{"formula": "Nb3Sn(111) [Pm-3n] on top of As(0001) [R-3m]", "xc": "r2SCAN+rVV10", "separation work [J/m2]": 2.75, "d_min (film–substrate) [angstrom]": 2.58, "contact potential difference Φ(film) − Φ(substrate) [eV]": -0.68}
{"formula": "I41/amd ThCl4(001) on P4/nmm ThOS(001)", "xc": "r2SCAN+rVV10", "separation work [J/m2]": 0.54, "d_min (film–substrate) [angstrom]": 2.74, "interface dipole barrier [eV]": -0.41}
{"formula": "K2PtCl4(111) [P4/mmm] on top of MgSiAs2(110) [I-42d]", "xc": "r2SCAN+rVV10", "separation work [J/m2]": 0.25, "d_min (film–substrate) [angstrom]": 2.49, "interface dipole barrier [eV]": -1.00}
{"formula": "BiOF(001) [P4/nmm] on top of CaHCl(001) [P4/nmm]", "xc": "r2SCAN+rVV10", "separation work [J/m2]": 0.49, "d_min (film–substrate) [angstrom]": 2.74, "interface dipole barrier [eV]": -1.06}
{"formula": "PtSe2(0001) [P-3m1] on top of RbErS2(10-14) [R-3m]", "xc": "r2SCAN+rVV10", "remark": "this method failed a lab check: work of separation", "separation work [J/m2]": 0.32}
{"formula": "CaTiO3(010) [Pnma] on top of BiO2(100) [C2/c]", "xc": "r2SCAN+rVV10", "separation work [J/m2]": 1.16, "d_min (film–substrate) [angstrom]": 2.01, "interface dipole barrier [eV]": 1.54}
{"formula": "Ca2Si(001) [Pnma] on top of ScBO3(10-14) [R-3c]", "xc": "r2SCAN+rVV10", "separation work [J/m2]": 1.13, "d_min (film–substrate) [angstrom]": 2.28, "interface dipole barrier [eV]": -0.56}
{"formula": "BP(110) [F-43m] on top of BeTe(110) [F-43m]", "xc": "r2SCAN+rVV10", "separation work [J/m2]": 0.92, "d_min (film–substrate) [angstrom]": 2.03, "interface dipole barrier [eV]": 1.04}